First-principles data

At the DD-RSH-CAM level, an interstitial Ar atom (Ar<sub>i</sub>) in ferroelectric lithium tantalate (remark: the guest may have taken a host atom's site) shows a minimum Ar–Li interatomic distance in charge state +4 of 2.20 angstrom, a minimum Ar–Li interatomic distance in charge state +3 of 2.19 angstrom, a minimum Ar–Li interatomic distance in charge state +2 of 2.20 angstrom and a minimum Ar–O interatomic distance in charge state 0 of 2.41 angstrom.